DFT results

When an O atom (neighbours Ga at 1.89 Å (which has 4 O), Ga at 1.98 Å (4 O), Ga at 1.98 Å (4 O), In at 2.57 Å (5 O); 2.51 Å from the defect) at an O vacancy (charge +2; the missing O was bonded to 2 In and 1 Ga; nearest metals Ga at 2.2 Å, In at 2.5 Å, In at 2.6 Å, Ga at 3.1 Å and In at 3.4 Å) in amorphous In-Ga-Zn-O (In:Ga:Zn = 1:4:1) (1 eV line broadening, absolute energy scale set by the measured peak of ZnO) is calculated with r2SCAN with half a core hole (remark: such values missed their lab check; a learned potential made the glass), the O K-edge absorption onset at a cross section of 0.25 Mb is 532.77 eV, the normalized first moment of the O K-edge XAS spectrum over 528–548 eV is 538.74 eV, the energy position of peak 1 of 2 in the O K-edge X-ray absorption near-edge structure is 536.0 eV and the absorption peak position E<sub>peak</sub> at the O K edge (peak 2 of 2) is 538.3 eV.

We ran r2SCAN with half a core hole on an O atom (neighbours Ga at 1.98 Å (which has 5 O), Ga at 1.99 Å (5 O), In at 2.08 Å (4 O)) in amorphous ternary oxide containing indium and gallium in a mole ratio of 1 to 5 (undefected host, quenched structure no. 7, broadening width 1 eV, energies corrected to reproduce the experimental peak in ZnO) (remark: such values missed their lab check; a learned potential made the glass) and found that its O K-edge absorption onset at a cross section of 0.25 Mb is 530.89 eV, its normalized first moment of the O K-edge XAS spectrum over 528–548 eV is 538.98 eV, its energy position of peak 1 of 4 in the O K-edge X-ray absorption near-edge structure is 534.5 eV, its absorption peak position E<sub>peak</sub> at the O K edge (peak 2 of 4) is 538.4 eV, its E<sub>peak</sub> (O K-edge absorption, peak 3 of 4) is 541.0 eV and its O K-edge XANES peak energy (peak 4 of 4) is 545.4 eV.

When an O atom (neighbours Ga at 1.86 Å (which has 5 O), In at 2.15 Å (6 O), In at 2.15 Å (6 O), In at 2.27 Å (6 O)) in amorphous In-Ga oxide (In:Ga = 3:1) (defect-free, quenched sample 6, 1 eV broadening, energy scale calibrated to ZnO's measured peak) is calculated with r2SCAN with a full core hole (remark: such values missed their lab check; a learned potential made the glass), the O K-edge absorption onset at a cross section of 0.25 Mb is 532.22 eV, the normalized first moment of the O K-edge XAS spectrum over 528–548 eV is 538.87 eV, the energy position of peak 1 of 2 in the O K-edge X-ray absorption near-edge structure is 534.2 eV and the absorption peak position E<sub>peak</sub> at the O K edge (peak 2 of 2) is 540.5 eV.

We ran r2SCAN with half a core hole on an O atom (of a hydroxyl; neighbours Zn at 1.96 Å (which has 4 O), In at 2.03 Å (4 O); H at 0.993 Å; 0.99 Å from the defect) at interstitial H (charge +1; as a hydroxyl; nearest metals Zn at 2.5 Å, Ga at 2.7 Å, In at 2.8 Å, Zn at 3.0 Å and Zn at 3.1 Å) in amorphous In-Ga-Zn oxide (In:Ga:Zn = 1:3:6) (1 eV broadening, energy scale calibrated to ZnO's measured peak) (remark: such values missed their lab check; a learned potential made the glass) and found that its O K-edge absorption onset at a cross section of 0.25 Mb is 532.60 eV, its normalized first moment of the O K-edge XAS spectrum over 528–548 eV is 540.43 eV, its energy position of peak 1 of 4 in the O K-edge X-ray absorption near-edge structure is 536.3 eV, its absorption peak position E<sub>peak</sub> at the O K edge (peak 2 of 4) is 538.6 eV, its E<sub>peak</sub> (O K-edge absorption, peak 3 of 4) is 541.0 eV and its O K-edge XANES peak energy (peak 4 of 4) is 544.3 eV.